Calculated properties

hydrogenated amorphous silicon carbon nitride (SiCN:H) with 39 at.% H (model composition Si₃₆N₂₂C₂₈H₅₄), reaction Si-H + CH3OH → Si-OCH3 + H2 of one molecule with one Si-H bond, scissile bond 1.5 Å, one site picked for a low-lying TS, Si reaction center bound to 2 H, 1 N and 1 C, departing H bound to 1 Si by rev-vdW-DF2 on r2SCAN+rVV10 geometries (remark: not checked against measurements; the glass is a bond-switching model) → encounter complex energy relative to the infinitely separated molecule and glass -0.57 eV
gas-phase DEA reaction AlH(NH₂) + e⁻ → Al(NH₂) + H⁻ by r2SCAN-D4//ωB97X-D3(BJ) (remark: not checked against measurements) → thermochemical threshold at 0 K 1.31 eV